First-principles data

r²SCAN+rVV10 run on tetragonal Hf2Co6B in P4/mmm, Zr_{Hf}, 1 out of 8 finished: density of states N(E) averaged over approximately EF ± 0.4 eV = 0.500 states/eV per atom, spin polarization ratio near the Fermi energy = -70.07 %, net spin magnetic moment per cell = 11.84 Bohr magnetons, highest spin magnetic moment among all atomic sites = 0.887 Bohr magnetons
HISS run on Ga3AlN3As in Cm, In substituting for Al (site 1 of 2), 1 in 4 finished: density of states N(E) averaged over approximately EF ± 0.4 eV = 0.010 states/eV per atom
DFT-PBEsol run on tetragonal CaFe2Si2 in I4/mmm, Vac_{Fe}^0, supercell of 25 atoms finished: density of states N(E) averaged over approximately EF ± 0.4 eV = 0.853 states/eV per atom, spin polarization ratio near the Fermi energy = -33.42 %, net spin magnetic moment per cell = 6.56 Bohr magnetons, highest spin magnetic moment among all atomic sites = 0.934 Bohr magnetons
optB88-vdW run on tetragonal Pd5BiAs in P4/mmm finished: density of states N(E) averaged over approximately EF ± 0.4 eV = 0.529 states/eV per atom
hybrid DFT (HSE06) run on PdZrWSe6, neutral Se vacancy (site 2 of 6) in a sheet, 27-atom cell finished: density of states N(E) averaged over approximately EF ± 0.4 eV = 0.068 states/eV per atom
DFT (r2SCAN) run on β-CoAl, As_{Al}, doped with 12.5% arsenic finished: density of states N(E) averaged over approximately EF ± 0.4 eV = 0.387 states/eV per atom, spin polarization ratio near the Fermi energy = 44.78 %, net spin magnetic moment per cell = 3.748 Bohr magnetons, highest spin magnetic moment among all atomic sites = 0.585 Bohr magnetons
DFT-PBEsol run on tetragonal NbRh5Si in P4/mmm, Vac_{Si}^0, supercell of 28 atoms finished: density of states N(E) averaged over approximately EF ± 0.4 eV = 0.881 states/eV per atom
DFT (r2SCAN) run on monoclinic ZrCuAl2 in C2/m, Nb_{Zr} (16-fold site), 1 out of 9 finished: density of states N(E) averaged over approximately EF ± 0.4 eV = 0.278 states/eV per atom
vdW-DF2 run on Pd4Zn2SnGe in P4/mmm, neutral Zn vacancy (8-fold site), 32-atom cell finished: density of states N(E) averaged over approximately EF ± 0.4 eV = 0.432 states/eV per atom
hybrid DFT (HSE06) run on Sc5Te3 in P63/mcm, Zr substituting for Sc (8-fold site), 5% Zr finished: density of states N(E) averaged over approximately EF ± 0.4 eV = 0.620 states/eV per atom
DFT (r2SCAN) run on tetragonal MnFe5CoNi5 in P4mm (remark: doubtful: it relaxed to a cell whose proportions differ from the given one's by over 8%) finished: density of states N(E) averaged over approximately EF ± 0.4 eV = 0.677 states/eV per atom, spin polarization ratio near the Fermi energy = -55.72 %, highest spin magnetic moment among all atomic sites = 3.523 Bohr magnetons
r²SCAN+SOC run on tetragonal MgZr2Sn in I4/mmm, Mg_{Sn}^0, supercell of 36 atoms finished: density of states N(E) averaged over approximately EF ± 0.4 eV = 0.696 states/eV per atom
HISS run on monoclinic Ti3Rh2Pt2 in C2/m, Fe_{Pt}, 1 out of 8 finished: density of states N(E) averaged over approximately EF ± 0.4 eV = 0.385 states/eV per atom
DFT (r2SCAN) run on monoclinic Ti3TaAl4 in C2/m, Zn_{Al} (site 1 of 2), 1 out of 16 finished: density of states N(E) averaged over approximately EF ± 0.4 eV = 0.698 states/eV per atom
DFT-PBEsol run on triclinic Y5Ir2 in P-1, Pd_{Ir}, 1 out of 8 finished: density of states N(E) averaged over approximately EF ± 0.4 eV = 1.026 states/eV per atom
r²SCAN+rVV10 run on monoclinic Zr2TiVS8 in P2/m finished: density of states N(E) averaged over approximately EF ± 0.4 eV = 0.261 states/eV per atom, spin polarization ratio near the Fermi energy = 70.05 %, highest spin magnetic moment among all atomic sites = 1.243 Bohr magnetons
DFT (r2SCAN) run on tetragonal CoAl5 in I4/mcm, Cu_{Co}, 1 out of 4 finished: density of states N(E) averaged over approximately EF ± 0.4 eV = 0.288 states/eV per atom
N12 run on trigonal Ni2AgIn in P-3m1, Mg_{In} (6-fold site), 1 out of 9 finished: density of states N(E) averaged over approximately EF ± 0.4 eV = 0.808 states/eV per atom
optB88-vdW run on hexagonal TaNbW2S8 in P-6m2, Cl_{S} (site 2 of 4), 1 out of 24 finished: density of states N(E) averaged over approximately EF ± 0.4 eV = 0.434 states/eV per atom
MS-B86bl run on monoclinic Ag4Au5Cu in P2/m finished: density of states N(E) averaged over approximately EF ± 0.4 eV = 0.269 states/eV per atom
WC run on cubic Ag in Fm-3m, Al_{Ag}, 1 out of 27 (remark: doubtful) finished: density of states N(E) averaged over approximately EF ± 0.4 eV = 0.319 states/eV per atom
DFT (r2SCAN) run on rhombohedral Cr2HfZrN4 in R3m finished: density of states N(E) averaged over approximately EF ± 0.4 eV = 0.256 states/eV per atom, spin polarization ratio near the Fermi energy = -2.04 %, highest spin magnetic moment among all atomic sites = 2.570 Bohr magnetons
DFT-PBEsol run on tetragonal MgAg5Zn2 in I4/mcm, Vac_{Zn}^0, supercell of 32 atoms finished: density of states N(E) averaged over approximately EF ± 0.4 eV = 0.275 states/eV per atom
hybrid DFT (HSE06) run on triclinic AgHgF6 in P-1, Vac_{Hg}^0, supercell of 32 atoms finished: density of states N(E) averaged over approximately EF ± 0.4 eV = 0.136 states/eV per atom